| crystal | case | functional | remark | result |
|---|---|---|---|---|
| dehydrated amorphous SiO₂ surface exposing strained silicon atoms and bearing 1.4 free OH groups per square nanometer | C atom (in C8H24N4Ta; bonded to 3 H and N; one of 8 alike) of reacted Ta(NMe2)5 (split into C8H24N4Ta (on O) and C2H6N (on Si)), coverage 0.69 per nm² | PBEsol ΔSCF on r²SCAN+rVV10 geometries | not checked against measurements; one small patch, and a learned potential made the glass; the surface is metastable, as it has a lower form; other products may be lower | core-level C 1s binding-energy shift (relative to C bonded to 3 H and N in gaseous Ta(NMe2)5) 0.19 eV |
| clean (0001) surface of ruthenium | C atom (bonded to 3 H and N; one of 4 alike) of intact adsorbed SiMe2(NMe2)2, coverage 0.99 per nm² | r²SCAN ΔSCF on r²SCAN+rVV10 geometries | not checked against measurements | work-function-corrected C 1s BE shift (adsorbate-free surface Φ added) relative to C bonded to 3 H and N in gas-phase Me2Si(NMe2)2 -0.18 eV; initial-state part of the C 1s shift (relative to C bonded to 3 H and N in gaseous SiMe2(NMe2)2, after adding the adsorbate-free surface's work function) 2.34 eV; final-state (screening) part of the C 1s shift (relative to C bonded to 3 H and N in gaseous SiMe2(NMe2)2, after adding the adsorbate-free surface's work function) -2.52 eV |
| amorphous Al2O3 with 7.2 F per nm² | C atom (bonded to 3 H and N; one of 2 alike) of intact adsorbed SiMe3(NMe2), coverage 0.90 per nm² | PBEsol ΔSCF on r²SCAN+rVV10 geometries | not checked against measurements; one small patch, and a learned potential made the glass; the surface is metastable, as it has a lower form; a bond of the surface opens | C 1s core-level shift relative to C bonded to 3 H and one N in gas-phase SiMe3(NMe2) 0.86 eV |
| clean (110) surface of molybdenum | C atom (in CH3Al; bonded to 3 H and Al) of reacted AlHMe2 (split into CH3Al (on Mo), H (on Mo) and CH3 (on Mo)), coverage 0.89 per nm² | r²SCAN ΔSCF on r²SCAN+rVV10 geometries | not checked against measurements; other products may be lower; a charge-transfer final state, so the main line may lie higher | core-level C 1s binding-energy shift (relative to C bonded to 3 H and Al in gaseous AlHMe2, after adding the adsorbate-free surface's work function) -1.73 eV; final-state (screening) part of the C 1s shift (relative to C bonded to 3 H and Al in gaseous AlHMe2, after adding the adsorbate-free surface's work function) -2.16 eV |